BaRh3Sn2 [P6/mmm, no. 191] by DFT (LDA) → electronic density of states near the Fermi level (within about 0.2 eV) 0.383 states/eV per atom
Sr2AuCuP2 [P-6m2, no. 187], in the Sr2NiCuP2 lattice by DFT (LDA) → electronic density of states near the Fermi level (within about 0.2 eV) 0.293 states/eV per atom
FeCo3Au3 [Cm, no. 8] by DFT-r2SCAN → electronic density of states near the Fermi level (within about 0.2 eV) 0.623 states/eV per atom, spin polarisation near the Fermi level -60.28 %, largest single-site spin moment (m_max) 3.095 Bohr magnetons
LuPd5Al4 [P4/mmm] by r²SCAN+SOC (remark: doubtful) → electronic density of states near the Fermi level (within about 0.2 eV) 0.361 states/eV per atom
Re3Ir [Pm-3m, no. 221] by rSCAN → electronic density of states near the Fermi level (within about 0.2 eV) 0.702 states/eV per atom, ⟨v_F⟩ 5.787 10⁵ m/s
Ni3Sn-type Ni3In by DFT-PBEsol → electronic density of states near the Fermi level (within about 0.2 eV) 1.108 states/eV per atom, spin polarisation near the Fermi level -39.37 %, largest single-site spin moment (m_max) 0.180 Bohr magnetons
Lu3O [P63/mcm] by DFT (LDA) → electronic density of states near the Fermi level (within about 0.2 eV) 0.919 states/eV per atom
PdCuGa2 [P4/mmm, no. 123] by DFT-HSE06 → electronic density of states near the Fermi level (within about 0.2 eV) 0.227 states/eV per atom, ⟨v_F⟩ 10.99 10⁵ m/s
Ti2MoTe6 [P-6m2, no. 187], in the W2MoTe6 lattice by r²SCAN+rVV10 → electronic density of states near the Fermi level (within about 0.2 eV) 0.312 states/eV per atom
1T-niobium disulfide, +2.4% [1-100] uniaxial strain, lateral dimensions fixed by OFR2 → electronic density of states near the Fermi level (within about 0.2 eV) 0.660 states/eV per atom, ⟨v_F⟩ 4.170 10⁵ m/s
Zr3Ir2Cu [Cmmm, no. 65] by MGGAC → electronic density of states near the Fermi level (within about 0.2 eV) 0.545 states/eV per atom
SrCd6As2 [P4/mmm], at 3 GPa by DFT-r2SCAN (remark: doubtful) → electronic density of states near the Fermi level (within about 0.2 eV) 0.373 states/eV per atom